Calculations on hexagonal In₂RhZr₆ (P6̄2m) with r²SCAN yield an avg. Bader charge (Zr) of 0.94 e, an avg. Bader charge (Rh) of -2.41 e and an avg. Bader charge (In) of -1.61 e.

With r²SCAN, we obtain for tetragonal CuLiO (I4/mmm) an avg. Bader charge (Li) of 0.89 e, an avg. Bader charge (Cu) of 0.47 e and an avg. Bader charge (O) of -1.36 e.